Crystal	Symmetry	Method	Calculated E_gap [eV]
SrHgO2	R-3m	HSE06 hybrid DFT	4.01
orthorhombic YZrCo2Ge4	#71	r2SCAN meta-GGA	0.00